With DFT (r2SCAN), we obtain for Bi2PbCs2 [Ibam] a theoretical density of 5.67 g/cm³, an energy above the convex hull of competing phases of 86 meV atom⁻¹ and a crystal binding energy relative to isolated atoms of 2.13 eV per atom. With r2SCAN+rVV10, we obtain for Cr2YSi2 [I4/mmm] a maximum atomic magnetic moment μ_max of 2.84 μB, a saturation magnetisation μ_0M_s of 0.00 T, an absolute spin polarisation at the Fermi level of 0.0 % and a ferromagnetic stabilization energy relative to the lowest competing magnetic order of -339 meV per magnetic atom. Calculations on ordered SbTe0.5S0.5 [P21/m] with vdW-DF-cx yield a theoretical density of 5.78 g/cm³, an energy above the convex hull of competing phases of 43 meV atom⁻¹ and a total DOS at the Fermi energy of 0.05 per eV per atom. With r2SCAN+U, we obtain for VFeNiO4 [Imma] a ΔEf of -1.89 eV per atom.